compound  space group  case  functional  remark  isotropic HFCC for ¹³C [MHz]  dipolar part of the ¹³C hyperfine interaction, (A∥ − A_iso)/2 [MHz]  net spin within the atom's Voronoi cell [electrons]
4H-SiC  P63mc  vanadium (V, which isn't a vacancy) on Si's site next to a vacancy of Si, 4H polytype, charge -2, spin 1/2, on the hexagonal site of Si and the quasi-cubic site of Si, about C1 symmetry, nucleus: C with 4 Si at 1.88 to 1.91 Å, 2.93 Å from the atom with the most spin  PBEsol on HSE06 geometries  the ground state is unsure  9.62  5.77  0.050